r2SCAN gives the Clᵢ defect in YAG (Y₃Al₅O₁₂) (remark: the guest may have taken a host atom's site; this charge state isn't settled) a distance from the Cl atom to its nearest neighbour, Al (charge -1) of 2.21 Å.

HSE06 predicts that the Cl_O defect in sapphire (Al₂O₃) (remark: this charge state isn't settled) has a distance from the Cl atom to its nearest neighbour, Al (charge +1) of 2.13 Å, a displacement of the Cl atom from the lattice site (charge +1) of 0.15 Å, a distance from the Cl atom to its nearest neighbour, Al (charge -1) of 2.13 Å and a displacement of the Cl atom from the lattice site (charge -1) of 0.16 Å.

r2SCAN predicts that the Cl_P defect in zinc-blende AlP has a distance from the Cl atom to its nearest neighbour, Al (charge 0) of 2.48 Å and a displacement of the Cl atom from the lattice site (charge 0) of 0.18 Å.

HSE06 gives the Clᵢ defect in Al₇BN₈ (Cm) (alloy with ordered site occupancies) (remark: the guest may have taken a host atom's site) a distance from the Cl atom to its nearest neighbour, Al (charge +3) of 2.20 Å, a distance from the Cl atom to its nearest neighbour, Al (charge +2) of 2.19 Å and a distance from the Cl atom to its nearest neighbour, Al (charge +1) of 2.19 Å.

DD-RSH-CAM predicts that the Cl_As defect in AlAs has a distance from the Cl atom to its nearest neighbour, Al (charge +2) of 2.58 Å, a displacement of the Cl atom from the lattice site (charge +2) of 0.12 Å, a distance from the Cl atom to its nearest neighbour, Al (charge 0) of 2.33 Å and a displacement of the Cl atom from the lattice site (charge 0) of 0.97 Å.